Q: What does r²SCAN on HSE06 geometries give for the point defect Ir(Al) in w-AlN (charge -1, spin 3/2, about C3v symmetry, nucleus: Ir with 4 N at 2.10 to 2.14 Å, part of the defect and with the most spin) (remark: transition-metal guests' couplings missed their lab check; the orbital term is left out, and may be large; the isotropic part lacks core polarization; in a test radical the isotropic part was over 25% off the all-electron value)?
A: The anisotropic ¹⁹³Ir hyperfine constant b (A∥ = a + 2b) is 1.10 MHz.